We ran PET-OMAD-S (machine-learned potential) on AlGa<sub>2</sub>BAs<sub>4</sub> (space group P3m1, trigonal) (-4.5% uniaxial strain along [1-100]) (remark: without LO-TO splitting) and found that its highest phonon wavenumber at q = 0 (without LO–TO splitting) is 602 cm-1.
We ran revPBE+D3(BJ) on GaIn<sub>2</sub>Sb<sub>2</sub>P (space group Cm, monoclinic) (remark: doubtful: the pseudopotential, basis or grid may have caused an error; without LO-TO splitting) and found that its highest phonon wavenumber at q = 0 (without LO–TO splitting) is 344 cm-1.
We ran MACE-MPA-0+D3(BJ) (machine-learned potential) on ordered Hg<sub>0.5</sub>Zn<sub>0.5</sub>S (space group P6<sub>3</sub>mc, hexagonal) (remark: without LO-TO splitting) and found that its highest phonon wavenumber at q = 0 (without LO–TO splitting) is 323 cm-1.
We ran CHGNet 0.3.0 (machine-learned potential) on C54 NbSi2 (space group Fddd) (remark: without LO-TO splitting) and found that its highest phonon wavenumber at q = 0 (without LO–TO splitting) is 283 cm-1.